{"compound": "Nb₂TaCN₂", "space_group": "Imm2", "system": "at a (001) biaxial strain of +1.5%, indices referred to the ordered structure's axes", "method": "PBEsol", "density of electronic states g(E) within roughly 0.4 eV on either side of the Fermi level [states/eV per atom]": 0.390}
{"compound": "LuThAl6", "space_group": "P-6m2", "system": "neutral C interstitial, 24-atom cell", "method": "r2SCAN", "density of electronic states g(E) within roughly 0.4 eV on either side of the Fermi level [states/eV per atom]": 0.388}
{"compound": "Fe₉CoPt₂ intermetallic", "space_group": "P2/m", "system": "neutral Pt-on-Fe antisite (site 3 of 6), supercell of 24 atoms", "method": "PBEsol", "density of electronic states g(E) within roughly 0.4 eV on either side of the Fermi level [states/eV per atom]": 0.899, "spin polarization near the Fermi level [%]": -48.35, "net spin magnetization integrated over the cell [Bohr magnetons]": 51.56, "largest single-site spin moment (m_max) [Bohr magnetons]": 2.777}
{"compound": "CaIn₂ intermetallic", "space_group": "P6₃/mmc", "system": "biaxially strained by -2.4% in the (0001) plane", "method": "WC", "density of electronic states g(E) within roughly 0.4 eV on either side of the Fermi level [states/eV per atom]": 0.174}
{"compound": "SrMn₂As₂ (strontium manganese arsenide)", "space_group": "P-3m1", "system": "neutral As-site vacancy, biaxially strained by -1.6% in the (0001) plane (ordered-cell indices), supercell of 30 atoms", "method": "PBE", "remark": "doubtful", "density of electronic states g(E) within roughly 0.4 eV on either side of the Fermi level [states/eV per atom]": 0.417, "spin polarization near the Fermi level [%]": -0.11}
{"compound": "ordered Sn₀.₁₂₅Ge₀.₆₂₅Si₀.₂₅", "space_group": "P3m1", "method": "PBEsol", "density of electronic states g(E) within roughly 0.4 eV on either side of the Fermi level [states/eV per atom]": 0.096}
{"compound": "TaHf₃Se₇Te", "space_group": "P3m1", "method": "PBE", "density of electronic states g(E) within roughly 0.4 eV on either side of the Fermi level [states/eV per atom]": 0.287}
{"compound": "vanadium nitride", "space_group": "P6₃/mmc", "system": "S-for-N substitution, S doping level: 12.5%", "method": "PBEsol", "density of electronic states g(E) within roughly 0.4 eV on either side of the Fermi level [states/eV per atom]": 0.500}
{"compound": "ZrTa₅C₆ (zirconium tantalum carbide)", "space_group": "P-3m1", "system": "neutral Ta-site vacancy (site 2 of 3), supercell of 36 atoms", "method": "PBE", "density of electronic states g(E) within roughly 0.4 eV on either side of the Fermi level [states/eV per atom]": 0.273}
{"compound": "LiC₆ (lithium carbide)", "space_group": "Cmmm", "system": "N-for-C substitution, 1-in-24 replacement", "method": "r2SCAN", "density of electronic states g(E) within roughly 0.4 eV on either side of the Fermi level [states/eV per atom]": 0.149}
{"compound": "NiPt₂Pd₃Si₃ (nickel platinum palladium silicide)", "space_group": "Amm2", "method": "LDA", "density of electronic states g(E) within roughly 0.4 eV on either side of the Fermi level [states/eV per atom]": 0.224}
{"compound": "LaScSb (lanthanum scandium antimonide)", "space_group": "I4/mmm", "method": "r2SCAN", "density of electronic states g(E) within roughly 0.4 eV on either side of the Fermi level [states/eV per atom]": 1.240}
{"compound": "Nb₂MoN₃ (niobium molybdenum nitride)", "space_group": "P-6m2", "system": "neutral Nb-on-Mo antisite, supercell of 24 atoms", "method": "LDA", "density of electronic states g(E) within roughly 0.4 eV on either side of the Fermi level [states/eV per atom]": 0.239}
{"compound": "W₁₂TaMo intermetallic", "space_group": "P-1", "method": "PBEsol", "density of electronic states g(E) within roughly 0.4 eV on either side of the Fermi level [states/eV per atom]": 0.436, "Voigt–Reuss–Hill shear modulus [GPa]": 148.7, "isotropic Young's modulus in the Voigt–Reuss–Hill (VRH) scheme [GPa]": 385.3, "maximum zone-centre vibrational frequency of the computational cell [cm-1]": 253.4, "ΔE_mix vs. C2/m W₆Mo and C2/m W₆Ta [meV/atom]": -10.51, "Poisson's ratio (Voigt–Reuss–Hill average)": 0.295}
{"compound": "cupric oxide", "space_group": "P4₂/mmc", "system": "Ag-for-Cu substitution, Ag doping level: 25%", "method": "LDA", "remark": "doubtful: the average over energy may be far from the value at the Fermi level itself, and can even change the other way", "density of electronic states g(E) within roughly 0.4 eV on either side of the Fermi level [states/eV per atom]": 0.543}
{"compound": "HgCs₂GeCl₆", "space_group": "Amm2", "system": "neutral interstitial Cu, supercell of 30 atoms", "method": "PBE", "density of electronic states g(E) within roughly 0.4 eV on either side of the Fermi level [states/eV per atom]": 0.050}